Task: estimate the r2SCAN result for Sc₂W₃N₆ (space group No. 193).
Answer: volume 10.8 Å3/atom

Q: What does r²SCAN+rVV10 give for Ta₃MoS₆ (space group No. 193)?
A: The volume is 17.6 Å3/atom.

Task: estimate the r²SCANh result for Ca₁₆La₇Sb₈AsO₄₈ (space group No. 1).
Answer: volume 13.9 Å3/atom

Task: estimate the r2SCAN result for CsTh₂Te₃ (space group No. 194).
Answer: volume 37.9 Å3/atom

Q: What does HSE06 give for Sn(SO₄)₂ (space group No. 14)?
A: The volume is 13.4 Å3/atom.

Q: What does r²SCAN+rVV10 give for Nb₂CSe₂ (space group No. 165)?
A: The volume is 17.9 Å3/atom.

Task: estimate the revTPSS result for TaW₂Pt (space group No. 129).
Answer: volume 16.0 Å3/atom

Task: estimate the r2SCAN result for Mg₂Sn₅Te₈ (space group No. 164).
Answer: volume 31.3 Å3/atom

Q: What does r²SCAN+rVV10 give for K₂PdAs₂ (space group No. 63)?
A: The volume is 29.1 Å3/atom.

Q: What does HSE06 give for Ca3Cu4WO8 (space group R-3m)?
A: The volume is 14.5 Å3/atom.

Q: What does r2SCAN give for Cu₃O₄ (space group No. 12)?
A: The volume is 10.4 Å3/atom.

Q: What does r2SCAN give for Sc₄TeS₄ (space group No. 87)?
A: The volume is 21.1 Å3/atom.